Calculated properties

Calculations on the thermal Ir ALD process (precursor: (1,5-cyclooctadiene)(ethylcyclopentadienyl)iridium(I), reactant: O2, substrate: Ir(100)) (doses: 10 Pa for 2 s then 100 Pa for 10 s, with 5 s purges, cod: 1,5-cyclooctadiene) with a mean-field microkinetic model on optB88-vdW//rev-vdW-DF2 (worse than guessing on published processes) (remark: this model missed its lab check; the model has no sink for the precursor's carbon, so any that stays limits growth) yield a T_min of the ALD window (scan range 50–400 °C) of 250 °C.

With a mean-field microkinetic model on r2SCAN+rVV10//rev-vdW-DF2 (worse than guessing on published processes), we obtain for thermal ALD of rhodium films on Rh(100) from Rh(CH2CHCH2)(CO)2, with H2O as the second reactant (doses: 10 Pa for 2 s then 100 Pa for 10 s, with 5 s purges) (remark: this model missed its lab check; the model has no sink for the precursor's carbon, so any that stays limits growth; saturation is unsure, as dense layers rebuild the surface) a T_min of the ALD window (scan range 50–400 °C) of 275 °C.

With a mean-field microkinetic model on r2SCAN+rVV10//rev-vdW-DF2 (worse than guessing on published processes), we obtain for thermal (non-plasma) ALD of Ni onto Ni(111) with sequential Ni(iPr-dad)2 and O2 exposures, Ni(iPr-dad)2 first (doses: 10 Pa for 2 s then 100 Pa for 10 s, with 5 s purges, iPr-dad: 1,4-diisopropyl-1,4-diazabutadiene) (remark: this model missed its lab check; the growth of metal is probably false, as such processes give oxides; the model has no sink for the precursor's carbon, so any that stays limits growth; saturation is unsure, as dense layers rebuild the surface) a T_min of the ALD window (scan range 50–400 °C) of 250 °C.

Calculations on thermal ALD of Co on Co(0001) from Co(iPr-amd)2, then O2, then CH3OH (doses: 10 Pa for 2 s then 100 Pa for 10 s then 100 Pa for 10 s, with 5 s purges, iPr-amd: N,N'-diisopropylacetamidinate) with a mean-field microkinetic model on r2SCAN+rVV10//rev-vdW-DF2 (worse than guessing on published processes) (remark: this model missed its lab check; the precursor already loosens a ligand as it lands; the model has no sink for the precursor's carbon, so any that stays limits growth; the precursor may be bound too weakly, as this method favours another spin; saturation is unsure, as dense layers rebuild the surface) yield a T_min of the ALD window (scan range 50–400 °C) of 225 °C.

With a mean-field microkinetic model on rev-vdW-DF2 (worse than guessing on published processes), we obtain for thermal ALD of MoSi2 on Mo/Si-terminated tetragonal MoSi2(110) from MoF5, then Si2H6 (doses: 10 Pa for 2 s then 100 Pa for 10 s, with 5 s purges) (remark: this model missed its lab check; growth from the precursor alone may be false; some by-products' volatility is assumed; by-products leave only because the model's crowding weakens their binding; a dose's limit may be the assumed depth at some temperatures; near this end, the outcome rests on a by-product's vapour pressure, which is very unsure) a T_min of the ALD window (scan range 50–400 °C) of 100 °C.